According to r2SCAN+rVV10, an α-CdP2(100)/palmierite-type Sr3V2O8(01-15) stack, lattice match 2 has a work of interfacial separation of 0.653 J/m2, a smallest cross-interface atomic separation of 2.27 angstrom and an interface dipole of 0.616 eV. According to r2SCAN+rVV10, I4/mmm WSi2(001) on Pm-3m RuAl(100) has a work of interfacial separation of 6.16 J/m2, a smallest cross-interface atomic separation of 2.22 angstrom and a contact potential difference V_CPD of 0.247 eV. According to r2SCAN+rVV10, a trigonal MgAl2C2(0001)/tetragonal BaTiO3(100) stack has a work of interfacial separation of 2.05 J/m2, a smallest cross-interface atomic separation of 1.84 angstrom and an interface dipole of -0.499 eV. At the r2SCAN+rVV10 level, a CaFe2O4-type SrY2O4(001)/orthorhombic ScAlN2(010) [wurtzite (10-10)] stack shows a work of interfacial separation of 2.10 J/m2, a smallest cross-interface atomic separation of 2.09 angstrom and an interface dipole of -0.301 eV. According to r2SCAN+rVV10, P-3m1 La2O3(01-11) on I41/a CaZnF4(001) has a work of interfacial separation of 1.20 J/m2, a smallest cross-interface atomic separation of 1.86 angstrom and an interface dipole of -0.941 eV. At the r2SCAN+rVV10 level, a cubic ScPt3(111)/L12 ScRh3(111) stack shows a work of interfacial separation of 4.63 J/m2, a smallest cross-interface atomic separation of 2.76 angstrom and a contact potential difference V_CPD of 0.646 eV. At the r2SCAN+rVV10 level, P-3m1 Ag2BaS2(10-11) on P-3m1 Mg3Sb2(01-11), fit 2 shows a work of interfacial separation of 0.600 J/m2, a smallest cross-interface atomic separation of 2.48 angstrom and an interface dipole of -1.52 eV. According to r2SCAN+rVV10, an orthorhombic Si2CN4(100)/rock-salt PbPo(100) stack has a work of interfacial separation of 0.530 J/m2, a smallest cross-interface atomic separation of 2.32 angstrom and an interface dipole of 0.976 eV. According to r2SCAN+rVV10, Cmm2 V2MoO8(010) on F-43m InP(111)B has a work of interfacial separation of 0.755 J/m2, a smallest cross-interface atomic separation of 2.11 angstrom and an interface dipole of 2.25 eV. According to r2SCAN+rVV10, a tetragonal SnF4(001)/cubic SiGe(110) stack has a work of interfacial separation of 1.47 J/m2, a smallest cross-interface atomic separation of 1.62 angstrom and an interface dipole of 2.39 eV. At the r2SCAN+rVV10 level, a fcc Al(111)/hexagonal MoN(10-11) stack, lattice match 4 shows a work of interfacial separation of 3.22 J/m2, a smallest cross-interface atomic separation of 1.87 angstrom and a contact potential difference V_CPD of 0.368 eV. At the r2SCAN+rVV10 level, a perovskite NdScO3(001)/cubic InP(110) stack shows a work of interfacial separation of 1.38 J/m2, a smallest cross-interface atomic separation of 2.15 angstrom and an interface dipole of -1.48 eV. At the r2SCAN+rVV10 level, an orthorhombic LaFeO3(100)/rhombohedral LaAlO3(10-14) stack shows a work of interfacial separation of 3.33 J/m2, a smallest cross-interface atomic separation of 1.87 angstrom and an interface dipole of 0.0503 eV. According to r2SCAN+rVV10, a fluorite-type PtIn2(111)/cubic LaMg(110) stack has a work of interfacial separation of 2.16 J/m2, a smallest cross-interface atomic separation of 2.82 angstrom and a contact potential difference V_CPD of 0.877 eV. At the r2SCAN+rVV10 level, a hexagonal WS2(0001)/orthorhombic FeSe2(001) stack shows a work of interfacial separation of 0.327 J/m2, a smallest cross-interface atomic separation of 3.26 angstrom and an interface dipole of 0.0366 eV. According to r2SCAN+rVV10, a tetragonal Ti5Te4(100)/cuprite Cu2O(110) stack (remark: this method failed a lab check: work of separation) has a work of interfacial separation of 1.00 J/m2.